Q: What does HSE06 on r2SCAN geometries give for an O atom (bonded to 1 In and 2 Ga; 2.85 Å from the defect) (the higher in coupling of 2 such) at an O vacancy holding two H (charge +2; as one H on metal and a hydroxyl; the missing O was bonded to 3 Ga; nearest metals Ga at 1.9 Å, Ga at 1.9 Å, Ga at 3.1 Å, Ga at 3.8 Å and Ga at 3.9 Å) in amorphous In-Ga oxide (In:Ga = 1:5) (remark: such values missed their lab check; a learned potential made the glass)?
A: The ¹⁷O NMR quadrupolar coupling parameter C_Q is 7.17 MHz.

Task: estimate the LAK on r2SCAN geometries result for an O atom (bonded to 2 In and 1 Zn at 1.95 to 2.09 Å) in amorphous ternary oxide containing indium and zinc in a mole ratio of 2 to 1 (quenched, defect-free, sample ID 5) (remark: such values missed their lab check; a learned potential made the glass).
Answer: ¹⁷O NMR quadrupolar coupling parameter C_Q 4.53 MHz

Q: What does HSE06 on r2SCAN geometries give for an O atom (bonded to 1 In, 1 Ga and 2 Zn; 3.13 Å from the defect) at an O vacancy holding two H (charge 0; as two H on metals; the missing O was bonded to 1 Ga and 3 Zn; nearest metals Ga at 1.6 Å, Zn at 2.1 Å, Zn at 2.2 Å, Zn at 2.7 Å and Zn at 3.4 Å) in amorphous In-Ga-Zn oxide (In:Ga:Zn = 1:3:6) (remark: such values missed their lab check; a learned potential made the glass)?
A: The ¹⁷O NMR quadrupolar coupling parameter C_Q is 3.79 MHz.

Q: What does HSE06 on r2SCAN geometries give for an O atom (bonded to 3 In and 1 Ga; 3.58 Å from the defect) at an O vacancy (charge +2; the missing O was bonded to 2 In and 2 Ga; nearest metals In at 1.8 Å, Ga at 2.1 Å, In at 2.2 Å, Ga at 2.6 Å and Ga at 3.4 Å) in amorphous ternary oxide containing indium and gallium in a mole ratio of 2 to 1 (remark: such values missed their lab check; a learned potential made the glass; includes a lasting rearrangement of the glass)?
A: The ¹⁷O NMR quadrupolar coupling parameter C_Q is -1.80 MHz.

Q: What does r2SCAN with semicore states give for an O atom (bonded to 2 In and 1 Ga at 1.95 to 2.15 Å) in amorphous ternary oxide containing indium and gallium in a mole ratio of 1 to 2 (quenched, defect-free, sample ID 4) (remark: such values missed their lab check; a learned potential made the glass)?
A: The ¹⁷O NMR quadrupolar coupling parameter C_Q is 5.46 MHz.

Q: What does r2SCAN with semicore states give for an O atom (bonded to 2 In and 2 Ga at 1.88 to 2.26 Å) in amorphous In-Ga oxide (In:Ga = 1:1) (defect-free, quenched sample 8) (remark: such values missed their lab check; a learned potential made the glass)?
A: The ¹⁷O NMR quadrupolar coupling parameter C_Q is 2.26 MHz.

Task: estimate the r2SCAN result for an O atom (bonded to 2 Ga and 1 Zn; 3.43 Å from the defect) at an O vacancy holding one H (charge +1; as H on metal; the missing O was bonded to 3 Ga; nearest metals Ga at 1.8 Å, Ga at 1.8 Å, Ga at 2.0 Å, Zn at 2.9 Å and Ga at 3.0 Å) in amorphous ternary oxide containing gallium and zinc in a mole ratio of 5 to 1 (remark: such values missed their lab check; a learned potential made the glass).
Answer: ¹⁷O NMR quadrupolar coupling parameter C_Q 4.92 MHz and η (EFG) 0.82

Q: What does LAK on r2SCAN geometries give for an O atom (bonded to 4 In; 3.44 Å from the defect) at an O vacancy holding one H (charge +1; as H on metal; the missing O was bonded to 3 In; nearest metals In at 2.2 Å, In at 2.5 Å, In at 2.6 Å, In at 2.8 Å and Ga at 3.0 Å) in amorphous ternary oxide containing indium and gallium in a mole ratio of 3 to 1 (remark: such values missed their lab check; a learned potential made the glass)?
A: The ¹⁷O NMR quadrupolar coupling parameter C_Q is -1.19 MHz.

Task: estimate the HSE06 on r2SCAN geometries result for an O atom (bonded to 1 In and 2 Ga; 3.63 Å from the defect) at interstitial H (charge -1; as a hydroxyl; nearest metals In at 2.6 Å, In at 2.7 Å, In at 2.7 Å, In at 2.8 Å and In at 2.9 Å) in amorphous indium gallium zinc oxide with an atomic ratio of In:Ga:Zn = 2:3:1 (remark: such values missed their lab check; a learned potential made the glass; it may ionize in a larger cell; metals trap two of the electrons, and in HSE06 such forms are almost never as stable as charge +1; includes a lasting rearrangement of the glass).
Answer: ¹⁷O NMR quadrupolar coupling parameter C_Q 5.30 MHz

Task: estimate the LAK on r2SCAN geometries result for an O atom (bonded to 2 In and 1 Zn at 1.92 to 2.08 Å) in amorphous indium gallium zinc oxide with an atomic ratio of In:Ga:Zn = 3:2:1 (quenched, defect-free, sample ID 7) (remark: such values missed their lab check; a learned potential made the glass).
Answer: ¹⁷O NMR quadrupolar coupling parameter C_Q 6.37 MHz

Q: What does HSE06 on r2SCAN geometries give for an O atom (bonded to 2 In and 1 Ga; to 2 In, 1 Ga and 1 Zn without the defect; 1.72 Å from the defect) at interstitial H (charge +1; as a hydroxyl; nearest metals In at 2.6 Å, Ga at 2.6 Å, In at 2.7 Å, In at 3.1 Å and In at 3.2 Å) in amorphous indium gallium zinc oxide with an atomic ratio of In:Ga:Zn = 2:1:3 (remark: such values missed their lab check; a learned potential made the glass; includes a lasting rearrangement of the glass; the sign means little, as η is near 1)?
A: The ¹⁷O NMR quadrupolar coupling parameter C_Q is -3.83 MHz.

Q: What does r2SCAN give for an O atom (bonded to 2 Ga and 1 Zn; 2.94 Å from the defect) at an O vacancy (charge 0; the missing O was bonded to 2 Ga and 1 Zn; nearest metals Ga at 1.5 Å, Ga at 1.6 Å, Zn at 2.4 Å, Zn at 3.1 Å and Ga at 3.2 Å) in amorphous ternary oxide containing gallium and zinc in a mole ratio of 2 to 1 (remark: such values missed their lab check; a learned potential made the glass)?
A: The ¹⁷O NMR quadrupolar coupling parameter C_Q is 4.61 MHz and the η (EFG) is 0.45.